1. SiH$_2$I$_2$(ads) → SiH$_2$I(ads) + I(ads) on TiSi$_2$(111) (C54 phase, Si termination, Cl precoverage 10.3 nm⁻²), in-plane cell area 1.36 nm²: rev-vdW-DF2 (remark: this method missed its lab check on clean surfaces' barriers; the layer has a lower arrangement that the search missed; the barrier may be too high, as the path starts above the reactants' lowest state; the surface itself rearranges; counts from the reactant's rearranged layer; the top may be too high, as its layer is in a higher form than the reactant's; may include a further rebuilding of the surface; the clean surface was searched harder than the layer; no saddle was found on the path; it binds differently on the clean surface) shift in the gas-referenced energy maximum of the proposed path relative to the clean surface 1.97 eV
2. the reaction Ni(CH2CHCH2)(Cp)* → Ni(Cp)* + CH2CHCH2* on Ni-terminated δ-Ni2Si(100) (axes b < a < c) precovered with 1.9 CH2CHCH2 per nm², 1.05 nm² cell: optB88-vdW//rev-vdW-DF2 (remark: the same calculation in rev-vdW-DF2 missed its lab check on clean surfaces' barriers; the layer rearranges into a higher form than its reference, and a lower one may exist; no saddle was found on the path; it binds differently on the clean surface; the clean surface's value is doubtful) shift in the gas-referenced energy maximum of the proposed path relative to the clean surface 1.52 eV
3. MoBr$_4$(ads) → MoBr$_3$(ads) + Br(ads) on Mo(110) at a B precoverage of 23.2 nm⁻², in-plane cell area 1.12 nm²: optB88-vdW//rev-vdW-DF2 (remark: the same calculation in rev-vdW-DF2 missed its lab check on clean surfaces' barriers; the clean surface's value is doubtful; no saddle was found on the path) shift in the gas-referenced energy maximum of the proposed path relative to the clean surface 4.80 eV